Simulation summary

CsTiNbO5 in Pnma, No. 62 (temperature: 300) was studied in r2SCAN+rVV10, where its lattice thermal conductivity κ_L in the c direction at room temperature from the phonon BTE with the r2SCAN functional equals 1.10 W m-1 K-1.

Within DFT-r2SCAN, HgBe4Te4Se in R3m, No. 160 (temperature: 300) is found to have a lattice thermal conductivity κ_L in the c direction at room temperature from the phonon BTE with the r2SCAN functional of 1.31 W m-1 K-1.

ZnBe2O3 in Imm2 (temperature: 300) was studied in DFT-r2SCAN, where its lattice thermal conductivity κ_L in the c direction at room temperature from the phonon BTE with the r2SCAN functional equals 37.60 W m-1 K-1.

PtPo7O16 in C2, No. 5 (temperature: 300) was studied in DFT-r2SCAN, where its lattice thermal conductivity κ_L in the c direction at room temperature from the phonon BTE with the r2SCAN functional equals 1.63 W m-1 K-1.